Calculated properties

Calculations on Fr2ThI6 (Fm-3m) with r2SCAN + spin-orbit coupling yield a magnitude of the valence-band spin splitting of 0.00 meV, a k-linear spin-splitting coefficient of the valence band of 0.00 eV Å, a SOC-induced conduction-band spin splitting of 0.00 meV and a conduction-band spin-splitting coefficient α of 0.00 eV Å.